When the Ta_Cu–P_Cu defect pair in copper (space group Fm-3m) (108-site supercell, 3.59 Å apart, on lattice sites 3.57 Å apart, sharing 4 host neighbours) is calculated with DFT (r2SCAN), the shortest P-Cu distance is 2.53 Å and the displacement of P off the lattice site is 0.00 Å.